DFT results

clean Si(001)-2×1, reaction H2O(g) → OH* + H* (dissociative adsorption) at facing atoms of two dimer rows (bare Si and bare Si), 2.36 nm² cell / r2SCAN+rVV10 (remark: a state with two lone dangling bonds may have a lower, spin-polarized form) / equilibrium length of the product's newly created O-Si bond: 1.65 Å / equilibrium length of the product's newly created H-Si bond: 1.49 Å